formula; case; functional; result
gaseous W(PF3)4; name: tetrakis(trifluorophosphine)tungsten; ωB97X-D3(BJ); "W Hirshfeld charge 0.03 e; least positive Hirshfeld charge on one trifluorophosphine ligand -0.06 e; most positive Hirshfeld charge on one trifluorophosphine ligand 0.05 e"
gaseous WCl5(NEt2)⁻; doublet, anion of: pentachloro(diethylamido)tungsten; ωB97X-D3(BJ); "W Hirshfeld charge 0.48 e; minimum Hirshfeld charge on a single Cl atom -0.35 e; most positive Hirshfeld charge on a single Cl atom -0.23 e; Hirshfeld partial charge on the diethylamino group -0.19 e; integrated spin density on the W atom (Hirshfeld partitioning) 0.82; min. Hirshfeld spin on one Cl atom 0.04"